Simulation summary

According to harmonic transition-state theory on rev-vdW-DF2, SiH3SiH(ads) → SiH3(ads) + SiH(ads) on hexagonal MoSi2(10-11) (Si termination) (remark: this method missed its lab check on barriers; an earlier saddle may be higher) has a log10 of the reverse rate coefficient in s⁻¹ per surface site at 300 °C, for unit coverages of the reacting species of 3.7.
At the harmonic transition-state theory on r2SCAN+rVV10//rev-vdW-DF2 level, hydrogen abstraction from N2H4* by acac*, yielding NH2NH* and Hacac*, on Rh(211) (Hacac: acetylacetone (enol), acac: acetylacetonate) (remark: the same calculation in rev-vdW-DF2 missed its lab check on barriers; the slab's lower magnetic state isn't used) shows a log10 of the reverse rate coefficient in s⁻¹ per surface site at 300 °C, for unit coverages of the reacting species of 7.9.
According to harmonic transition-state theory on optB88-vdW//rev-vdW-DF2, the reaction Mo(CH2CHCH2)Cp(CO)2* + O* → Mo(cyclo[CCHCHCHCH])(CH2CHCH2)(CO)2* + OH* on Mo(111) (remark: the same calculation in rev-vdW-DF2 missed its lab check on barriers) has a log10 of the reverse rate coefficient in s⁻¹ per surface site at 300 °C, for unit coverages of the reacting species of 5.4.
According to harmonic transition-state theory on r2SCAN+rVV10//rev-vdW-DF2, the reaction Sc(cyclo[CCHCHCHCH])* → Sc* + cyclo[CCHCHCHCH]* on Al/Sc-terminated Al3Sc(111) precovered with 13.8 Al per nm² (1.16 nm² cell) (remark: the same calculation in rev-vdW-DF2 missed its lab check on clean surfaces' barriers; DFT didn't follow the whole path) has a log10 of the reverse rate coefficient in s⁻¹ per surface site at 300 °C, for unit coverages of the reacting species of 9.9.
At the harmonic transition-state theory on rev-vdW-DF2 level, the dissociation of MoO(NH3)Cl3* into MoOCl3* and NH3* on Mo/N-terminated β-Mo2N(001) (remark: this method missed its lab check on barriers; the program warned about an electronic state; a lower minimum than the products' lies just after the saddle; only an estimate, as no saddle converged) shows a log10 of the reverse rate coefficient in s⁻¹ per surface site at 300 °C, for unit coverages of the reacting species of 4.3.
At the harmonic transition-state theory on RPBE//rev-vdW-DF2 level, the reaction cyclo[CH(CH(CH3)2)CH2CH2CH(CH3)CH2CH2]* → cyclo[C(CH(CH3)2)CH2CH2CH(CH3)CH2CH2]* + H* on Ru(10-15) shows a log10 of the reverse rate coefficient in s⁻¹ per surface site at 300 °C, for unit coverages of the reacting species of 5.6 and a log10 of the reactive sticking coefficient at 300 °C of -15.7.
According to harmonic transition-state theory on RPBE//rev-vdW-DF2, Al(CH2CHCH2)(C2H5)2* dissociation into Al(C2H5)2* and CH2CHCH2* on the Al/Ni-terminated NiAl(110) surface has a log10 of the reverse rate coefficient in s⁻¹ per surface site at 300 °C, for unit coverages of the reacting species of 8.2 and a log10 of the reactive sticking coefficient at 300 °C of -7.0.
At the harmonic transition-state theory on rev-vdW-DF2 level, the reaction cyclo[CH(SiCl)CHCHCHCH]* → cyclo[CH(Si)CHCHCHCH]* + Cl* on Ni/Si-terminated NiSi(010) (axes b < a < c) (remark: this method missed its lab check on barriers; a lower minimum than the products' lies just after the saddle) shows a log10 of the reverse rate coefficient in s⁻¹ per surface site at 300 °C, for unit coverages of the reacting species of 12.3.
At the harmonic transition-state theory on r2SCAN+rVV10//rev-vdW-DF2 level, the surface reaction CH2C(C)CH2(a) → CH2CCH2(a) + C(a) over Al-terminated CuAl2(001) (θ phase) (remark: the same calculation in rev-vdW-DF2 missed its lab check on barriers; the saddle has no imaginary mode on a rigid slab; a much lower path may exist) shows a log10 of the reverse rate coefficient in s⁻¹ per surface site at 300 °C, for unit coverages of the reacting species of 1.2.
According to harmonic transition-state theory on RPBE//rev-vdW-DF2, Al(CH2CHCH2)(C2H5)2* dissociation into Al(C2H5)2* and CH2CHCH2* on the Al/Co-terminated CoAl(110) surface (remark: the saddle has no imaginary mode on a rigid slab) has a log10 of the reverse rate coefficient in s⁻¹ per surface site at 300 °C, for unit coverages of the reacting species of 11.0 and a log10 of the reactive sticking coefficient at 300 °C of 0.0.
According to harmonic transition-state theory on RPBE//rev-vdW-DF2, the dissociation of adsorbed SiI2OCH(CH3)2 into adsorbed CH3CH(CH3)O and SiI2 on Si-terminated C49 TiSi2(021) (lattice parameters a < c < b) (remark: an adsorbate has partly split) has a log10 of the reverse rate coefficient in s⁻¹ per surface site at 300 °C, for unit coverages of the reacting species of 5.7.
According to harmonic transition-state theory on optB88-vdW//rev-vdW-DF2, the reaction Ir(CH2CHCH2)2* + H* → Ir(CH2CHCH2)* + CH3CHCH2* on the Al/Ir-terminated IrAl(110) surface (remark: the same calculation in rev-vdW-DF2 missed its lab check on barriers; the path may not begin at the reactant's pose) has a log10 of the reverse rate coefficient in s⁻¹ per surface site at 300 °C, for unit coverages of the reacting species of 4.5.
According to harmonic transition-state theory on rev-vdW-DF2, the Si2H6 + Cl → SiH3SiH2 + HCl reaction with all species adsorbed on Cu(111) (remark: this method missed its lab check on barriers) has a log10 of the reverse rate coefficient in s⁻¹ per surface site at 300 °C, for unit coverages of the reacting species of 10.9.
At the harmonic transition-state theory on r2SCAN+rVV10//rev-vdW-DF2 level, the reaction TiCpCl2* + AlH(CH3)2Cl* → Ti(CH3)CpCl2* + AlH(CH3)Cl* on Al-terminated γ-TiAl(110) (remark: the same calculation in rev-vdW-DF2 missed its lab check on barriers; the barrier may be far too high, as the path may not begin at the reactant's lowest pose; only an estimate, as no saddle converged; the slab's lower magnetic state isn't used; further bonds break past the saddle) shows a log10 of the reverse rate coefficient in s⁻¹ per surface site at 300 °C, for unit coverages of the reacting species of 5.1.
According to harmonic transition-state theory on RPBE//rev-vdW-DF2, the F-transfer step from adsorbed BF3 to the Ir(111) surface, BF3* → BF2* + F* has a log10 of the reverse rate coefficient in s⁻¹ per surface site at 300 °C, for unit coverages of the reacting species of 11.1 and a log10 of the reactive sticking coefficient at 300 °C of -14.2.
According to harmonic transition-state theory on rev-vdW-DF2, HCl* + O* → OH* + Cl* on the aluminum-terminated (110) surface of Al3Ti (remark: this method missed its lab check on barriers; no saddle was found on the path) has a log10 of the reverse rate coefficient in s⁻¹ per surface site at 300 °C, for unit coverages of the reacting species of 9.9.
According to harmonic transition-state theory on r2SCAN+rVV10//rev-vdW-DF2, *W(CH3)2 → *W(CH3) + *CH3 on the Si-terminated (112) facet of tetragonal-phase WSi2 (remark: the same calculation in rev-vdW-DF2 missed its lab check on barriers; no saddle, as the path falls straight to the products) has a log10 of the reverse rate coefficient in s⁻¹ per surface site at 300 °C, for unit coverages of the reacting species of 6.8.